Hf2BCl2 (R-3m) was studied in r²SCAN+rVV10, where its E$_{form}$ equals -1.62 eV atom⁻¹.

VMn$_{3}$Pd$_{12}$ (P4/mmm, tetragonal) was studied in DFT-r2SCAN (remark: metallic, and in good metals electrons carry most of the heat), where its bulk/shear modulus ratio equals 2.60, its longitudinal sound velocity v$_{L}$ equals 4.88 km/s, its transverse acoustic velocity equals 2.46 km/s, its average elastic wave velocity v$_{m}$ equals 2.76 km/s, its Debye characteristic temperature equals 334 K and its theoretical minimum κ$_{L}$ equals 0.91 W/m·K.

Within DFT-r2SCAN, CaRhZn$_{4}$ (Pmma, orthorhombic) is found to have a D(E$_{F}$) of 0.35 per eV per atom.

Hg2CdGeF6 (C2/m) was studied in r²SCAN with spin–orbit coupling, where its VB spin splitting equals 0.00 meV, its linear spin-splitting coefficient for holes equals 0.00 eV Å, its CB spin splitting equals 0.00 meV and its linear spin-splitting coefficient of the conduction band equals 0.00 eV Å.

Bi$_{2}$Te (P$\bar{3}$m1, trigonal) was studied in r²SCAN+rVV10, where its Bader volume averaged over Bi sites equals 33.2 Å3 and its Bader volume averaged over Te sites equals 38.7 Å3.

Within DFT-r2SCAN, Fe2Pd (Fd-3m) (remark: metallic, and in good metals electrons carry most of the heat) is found to have a bulk/shear modulus ratio of 2.01, a longitudinal sound velocity v$_{L}$ of 5.57 km/s, a transverse acoustic velocity of 3.05 km/s, an average elastic wave velocity v$_{m}$ of 3.40 km/s, a Debye characteristic temperature of 430 K and a theoretical minimum κ$_{L}$ of 1.2 W/m·K.

Within r²SCAN+rVV10, Tl$_{4}$PoSe$_{5}$ (I4/m, tetragonal) is found to have a bare plasma frequency ω$_{pl}$ of 3.76 eV, a v$_{F}$,rms of 5.66 ×10⁵ m/s, a ρ$_{0}$ × λ of 20.5 ×10⁻¹⁶ Ω m², a lowest Drude plasma frequency of 2.87 eV, a ħω_p (max) of 5.09 eV and a ρλ product along the best axis of 11.8 ×10⁻¹⁶ Ω m².

Within r²SCAN+rVV10, C7H6AgN5 (P21/c, No. 14) is found to have a C$_{11}$ of 54.1 GPa, a C$_{12}$ of 10.9 GPa, a C$_{13}$ of 19.2 GPa, a C$_{22}$ of 22.2 GPa, a C$_{23}$ of 11.1 GPa and a C$_{33}$ of 102 GPa.

ZrCuAl2 (P4/mmm) was studied in DFT-r2SCAN, where its atomic volume equals 16.2 Å^3/atom.

AgTa2Se2S4 (C2/m) was studied in r²SCAN+rVV10, where its zz component of the Ag electric-field-gradient tensor in its principal axis system equals 13.2 ×10²¹ V/m², its Ag-site field-gradient asymmetry parameter equals 0.02, its zz component of the Ta electric-field-gradient tensor in its principal axis system equals 15.9 ×10²¹ V/m², its Ta-site field-gradient asymmetry parameter equals 0.95, its absolute value of the nuclear quadrupole coupling constant of tantalum equals 1221 MHz and its highest zero-field quadrupole resonance frequency of the Ta nuclei equals 236 MHz.

Within DFT-r2SCAN, Ti3CoPt2 (P4/mmm) is found to have a μ_Co of 1.44 Bohr magnetons.

Within DFT-r2SCAN, TiNbZn (C2/m) is found to have an E$_{form}$ of -0.10 eV atom⁻¹.

HfGa (I41/amd) was studied in DFT-r2SCAN, where its D(E$_{F}$) equals 0.39 per eV per atom.

LaY2Bi3 (P-3m1) was studied in r²SCAN+rVV10, where its atomic volume equals 32.8 Å^3/atom.

YSc2In3Te6 (C2/m) was studied in DFT-HSE06, where its theoretical band gap equals 0.00 eV.

Within r²SCAN+U, Li$_{4}$MnCr$_{3}$O$_{8}$ (C2/m, monoclinic) is found to have an atomic volume of 8.8 Å^3/atom.

Within r²SCAN+rVV10 shifted to the HSE06 gap, Tl2TbScTe4 (P2/m) is found to have a refractive index extrapolated to infinite wavelength of 3.12, a clamped-ion dielectric permittivity ε(∞) of 9.75, an index of refraction n for 589 nm light of 3.85, an optical anisotropy Δn in the long-wavelength limit of 0.093, a birefringence (λ = 589 nm) of 0.108 and a photon energy hν at the 1 per micron onset of direct absorption of 1.84 eV.

Within r²SCAN+rVV10, Fr$_{2}$H$_{2}$Se (C2/c, monoclinic) is found to have an atomic volume of 30.6 Å^3/atom.

BaAu$_{12}$Al$_{6}$ (R$\bar{3}$m, rhombohedral) was studied in DFT-r2SCAN, where its 5d-projected local density of states at the Fermi level per eV per barium atom equals 0.45, its 5d-projected local density of states at the Fermi level per eV per gold atom equals 0.078 and its 3p-projected local density of states at the Fermi level per eV per aluminum atom equals 0.34.

AgPd(BF$_{4}$)F$_{2}$ (P1, triclinic) was studied in DFT-r2SCAN, where its zz component of the Ag electric-field-gradient tensor in its principal axis system equals 5.76 ×10²¹ V/m², its Ag-site field-gradient asymmetry parameter equals 0.83, its zz component of the B electric-field-gradient tensor in its principal axis system equals -0.54 ×10²¹ V/m², its B-site field-gradient asymmetry parameter equals 0.96, its absolute value of the nuclear quadrupole coupling constant of boron equals 0.533 MHz and its highest zero-field quadrupole resonance frequency of the B nuclei equals 0.305 MHz.

CoS (cobalt(II) sulfide) (P6$_{3}$/m, hexagonal) was studied in r²SCAN with spin–orbit coupling, where its m$_{L}$(Co) with spins along the c direction equals 0.064 Bohr magnetons and its m$_{orb}$(Co) for M ∥ a equals 0.065 Bohr magnetons.

Within DFT-r2SCAN, NbCrP (Pnma, orthorhombic) is found to have a saturation magnetization of 0.53 T and an electron spin polarisation at ε$_{F}$ of -3 %.

Y3InN (P63/mmc) was studied in DFT-r2SCAN, where its D(E$_{F}$) equals 0.31 per eV per atom.

Within DFT-r2SCAN, Mg$_{3}$Au$_{2}$Ga$_{4}$ (C2/m, monoclinic) is found to have a C$_{11}$ of 78.9 GPa, a C$_{12}$ of 68.7 GPa, a C$_{13}$ of 65.6 GPa, a C$_{22}$ of 130 GPa, a C$_{23}$ of 64.3 GPa and a C$_{33}$ of 85.7 GPa.

Sr$_{3}$B$_{2}$S$_{6}$ (C2/c, monoclinic) was studied in DFT-r2SCAN, where its B 2p orbital occupancy per atom equals 2.3, its S 3p orbital occupancy per atom equals 4.9 and its sulfur 3p band centre (filled states only, valence band top at zero) equals -2.30 eV.

Within DFT-r2SCAN, SrHfO3 (Cmcm) is found to have a splitting of the top two valence bands of 0.01 eV.

Within DFT-r2SCAN, Y2MgHf (P4/mmm) is found to have an E$_{form}$ of 0.04 eV atom⁻¹.

C$_{9}$H$_{11}$NO$_{6}$S (P$\bar{1}$, triclinic) was studied in r²SCAN+rVV10, where its band gap pressure coefficient equals -3.3 meV/GPa, its theoretical volumetric deformation potential of the energy gap equals 0.05 eV, its theoretical slope of the minimum direct gap vs. ln(V/V$_{0}$) equals 0.22 eV and its hydrostatic bulk modulus equals 14.1 GPa.

Within DFT-r2SCAN, MgRh$_{2}$ZnGa$_{2}$ (P$\bar{3}$m1, trigonal) is found to have a Ga 4p orbital occupancy per atom of 2.6 and a centroid of the occupied Ga 4p PDOS (E$_{F}$ = 0) of -3.78 eV.

Fe$_{2}$VAl (P4/mmm, tetragonal) was studied in DFT-r2SCAN, where its reflectivity for light of wavelength 450 nm equals 59 %, its reflectivity for light of wavelength 550 nm equals 59 %, its reflectivity for light of wavelength 633 nm equals 60 % and its reflectivity for light of wavelength 650 nm equals 60 %.

Within r²SCAN+rVV10, NaCuMnTe$_{3}$ (P2$_{1}$/m, monoclinic) is found to have a closest Cu–Cu contact distance of 2.60 Å, a minimum Cu–Te interatomic distance of 2.61 Å, a minimum Mn–Te interatomic distance of 2.74 Å and a minimum Na–Te interatomic distance of 3.23 Å.

NdBi$_{2}$O$_{4}$Cl (P4/mmm, tetragonal) was studied in r²SCAN shifted to the HSE06 gap, where its refractive index extrapolated to infinite wavelength equals 2.23, its clamped-ion dielectric permittivity ε(∞) equals 4.96, its index of refraction n for 589 nm light equals 2.32, its optical anisotropy Δn in the long-wavelength limit equals 0.106, its birefringence (λ = 589 nm) equals 0.105 and its photon energy hν at the 1 per micron onset of direct absorption equals 2.89 eV.